Simulation summary

According to transition-state theory on HSE06-D3(BJ)//r²SCAN+rVV10 with a CCSD(T) cluster correction, the reaction SnCl2(g) + H* → SnHCl2* (insertion in a surface bond) at a surface Si atom on H-terminated Si(110) (1.25 nm² supercell) (remark: not checked against measurements) has a log10 of the rate of crossing the barrier in s⁻¹ (from the gas at 1 Torr, per free site, 400 °C) of -7.5, a log10 of the rate of crossing the barrier in s⁻¹ (from the gas at 1 Torr, per free site, 600 °C) of -5.4, a log10 of the rate of crossing the barrier in s⁻¹ (from the gas at 1 Torr, per free site, 800 °C) of -4.0, a log10 of the rate of crossing the barrier in s⁻¹ (from the gas at 1 Torr, per free site, 1000 °C) of -3.1, a log10 of the rate constant of crossing the barrier in s⁻¹ (from the adsorbed state, 400 °C) of -0.4 and a log10 of the rate constant of crossing the barrier in s⁻¹ (from the adsorbed state, 600 °C) of 2.6.
At the transition-state theory on rev-vdW-DF2//r²SCAN+rVV10 level, the etch step (*O)SiF3 + CHF3(g) → *OCHF2 + SiF4(g) (CHF3 breaking the last Si-O back bond; once the site has reacted with 2 HF) on α-cristobalite SiO<sub>2</sub>(101) surface with a coverage of 4.9 F/nm² (1.63 nm² surface cell) (remark: r2SCAN+rVV10 missed its lab check on barriers) shows a log10 of the rate of crossing the barrier in s⁻¹ (from the gas at 1 Torr, per free site, 25 °C) of -37.8, a log10 of the rate of crossing the barrier in s⁻¹ (from the gas at 1 Torr, per free site, 250 °C) of -21.2, a log10 of the rate of crossing the barrier in s⁻¹ (from the gas at 1 Torr, per free site, 600 °C) of -12.2 and a log10 of the rate constant of crossing the barrier in s⁻¹ (from the adsorbed state, 25 °C) of -29.1.
At the transition-state theory on RPBE//r²SCAN+rVV10 level, the ligand transfer F* + NbCl5 → Cl* + NbFCl4, which hands Cl to the added Al atom (originally bonded to 5 F) on α-AlF<sub>3</sub>(01-12) with one extra AlF<sub>3</sub> formula unit (1.92 nm² surface cell) (remark: r2SCAN+rVV10 missed its lab check on barriers; a higher saddle may lie on the way; a lower path may exist; the barrier may be largely the molecule's release from another site; the products lie above the transition state) shows a log10 of the rate of crossing the barrier in s⁻¹ (from the gas at 1 Torr, per free site, 350 °C) of -4.7, a log10 of the rate constant of crossing the barrier in s⁻¹ (from the adsorbed state, 150 °C) of 4.0, a log10 of the rate constant of crossing the barrier in s⁻¹ (from the adsorbed state, 250 °C) of 5.7 and a log10 of the rate constant of crossing the barrier in s⁻¹ (from the adsorbed state, 350 °C) of 6.8.
According to transition-state theory on ωB97M-V//r²SCAN+rVV10, the reaction O-MoO2Cl* + H2O → O-MoO2(OH)* + HCl (co-reactant's ligand exchange; following O-H* + MoO2Cl2 → O-MoO2Cl* + HCl; the grafted Mo is bonded to two O of the surface) on hydroxylated (-111) surface of monoclinic HfO<sub>2</sub>, bearing 2.3 terminal and 2.3 bridging OH groups per square nanometre (1.31 nm² surface cell) (remark: r2SCAN+rVV10 missed its lab check on barriers; a higher saddle may lie on the way; the barrier may be largely the molecule's release from another site) has a log10 of the rate of crossing the barrier in s⁻¹ (from the gas at 1 Torr, per free site, 400 °C) of -0.6, a log10 of the rate constant of crossing the barrier in s⁻¹ (from the adsorbed state, 100 °C) of -10.0, a log10 of the rate constant of crossing the barrier in s⁻¹ (from the adsorbed state, 200 °C) of -5.0, a log10 of the rate constant of crossing the barrier in s⁻¹ (from the adsorbed state, 300 °C) of -1.8 and a log10 of the rate constant of crossing the barrier in s⁻¹ (from the adsorbed state, 400 °C) of 0.5.